At the DD-r2SCANH level, CsRbOsO4 (space group I-4, No. 82) shows a computed band-gap energy of 5.0 eV.
According to N12, C6H7N3O3 (space group P2_1/c, No. 14) (+1.6% equibiaxial strain in (001)) has a computed band-gap energy of 3.2 eV.
At the vdW-DF2 level, TaSn3S2Se6 (space group P3m1) (at 3 GPa) shows a computed band-gap energy of 0.0 eV.
According to HSE12s, YCu2Sn2 (space group P4/nmm, No. 129) has a computed band-gap energy of 0.0 eV.